Simulation summary

PtTe (space group P42/mmc, no. 131) by r²SCAN+rVV10 => interband ε2 (3 eV) 14, interband ε2 (5 eV) 7.6
HfPtGe (space group Pnma) by r2SCAN => interband ε2 (3 eV) 18, interband ε2 (5 eV) 11
AlPd14Mg (space group P4/mmm, no. 123) by r2SCAN => interband ε2 (0.5 eV) 90, interband ε2 (0.75 eV) 67, interband ε2 (1 eV) 51, interband ε2 (1.25 eV) 34, interband ε2 (1.5 eV) 27, interband ε2 (2 eV) 18
Y3N2S (space group P63/mmc, no. 194) by r2SCAN => interband ε2 (0.5 eV) 0.00, interband ε2 (0.75 eV) 0.33, interband ε2 (1 eV) 6.8, interband ε2 (1.25 eV) 17, interband ε2 (1.5 eV) 12, interband ε2 (2 eV) 3.3
CaNiCu (space group Cm) by r2SCAN => interband ε2 (0.5 eV) 62, interband ε2 (0.75 eV) 34, interband ε2 (1 eV) 29, interband ε2 (1.25 eV) 23, interband ε2 (1.5 eV) 20, interband ε2 (2 eV) 15
Au2Ca2Ba (space group I4/mmm, no. 139) by r2SCAN => interband ε2 (3 eV) 1.2, interband ε2 (5 eV) 7.2
SnAl2Y2Si (space group Amm2, no. 38) by r2SCAN => interband ε2 (0.5 eV) 30, interband ε2 (0.75 eV) 34, interband ε2 (1 eV) 32, interband ε2 (1.25 eV) 26, interband ε2 (1.5 eV) 24, interband ε2 (2 eV) 22
MgNi2In4 (space group R-3m) by r2SCAN => interband ε2 (0.5 eV) 107, interband ε2 (0.75 eV) 44, interband ε2 (1 eV) 31, interband ε2 (1.25 eV) 24, interband ε2 (1.5 eV) 15, interband ε2 (2 eV) 13
Ca3Pb (space group Pm-3m) by r2SCAN => interband ε2 (3 eV) 9.9, interband ε2 (5 eV) 3.2
InNi8Sc3 (space group R3m, no. 160) by r2SCAN => interband ε2 (0.5 eV) 93, interband ε2 (0.75 eV) 47, interband ε2 (1 eV) 43, interband ε2 (1.25 eV) 45, interband ε2 (1.5 eV) 36, interband ε2 (2 eV) 18
SnTe5 (space group P2/m) by r²SCAN+rVV10 => interband ε2 (3 eV) 8.0, interband ε2 (5 eV) 2.8
MoTaZr (space group Imma, no. 74) by r2SCAN => interband ε2 (3 eV) 19, interband ε2 (5 eV) 11
AlCo6Ge (space group P4/mmm, no. 123) by r2SCAN => interband ε2 (3 eV) 10, interband ε2 (5 eV) 7.9
AlNb (space group Cmmm, no. 65) by r2SCAN => interband ε2 (3 eV) 17, interband ε2 (5 eV) 8.1
Bi6AuPd3Sb2 (space group R-3, no. 148) by r²SCAN+rVV10 => interband ε2 (3 eV) 14, interband ε2 (5 eV) 5.1
Cu2Mg4Y (space group P42/mnm, no. 136) by r2SCAN => interband ε2 (0.5 eV) 95, interband ε2 (0.75 eV) 56, interband ε2 (1 eV) 40, interband ε2 (1.25 eV) 29, interband ε2 (1.5 eV) 24, interband ε2 (2 eV) 12
InPt6Mn (space group Fm-3m, no. 225) by r2SCAN => interband ε2 (3 eV) 14, interband ε2 (5 eV) 5.1
YZrB4 (space group P6/mmm) by r2SCAN => interband ε2 (3 eV) 13, interband ε2 (5 eV) 9.7
Rh5SnP (space group P4/mmm) by r2SCAN => interband ε2 (0.5 eV) 86, interband ε2 (0.75 eV) 73, interband ε2 (1 eV) 47, interband ε2 (1.25 eV) 31, interband ε2 (1.5 eV) 24, interband ε2 (2 eV) 23
SnAu4Y (space group P6/mmm, no. 191) by r2SCAN => interband ε2 (0.5 eV) 95, interband ε2 (0.75 eV) 78, interband ε2 (1 eV) 38, interband ε2 (1.25 eV) 32, interband ε2 (1.5 eV) 29, interband ε2 (2 eV) 16
SnGa3Pt4La2 (space group P-4m2, no. 115) by r2SCAN => interband ε2 (3 eV) 7.1, interband ε2 (5 eV) 8.1
SnPtPd2 (space group F-43m, no. 216) by r2SCAN => interband ε2 (3 eV) 8.3, interband ε2 (5 eV) 7.8
ZrZn2Al5 (space group I4/mmm) by r2SCAN => interband ε2 (0.5 eV) 76, interband ε2 (0.75 eV) 70, interband ε2 (1 eV) 63, interband ε2 (1.25 eV) 57, interband ε2 (1.5 eV) 42, interband ε2 (2 eV) 27
Sr2Ag3AuGa4 (space group P-4m2) by r2SCAN => interband ε2 (3 eV) 4.3, interband ε2 (5 eV) 5.3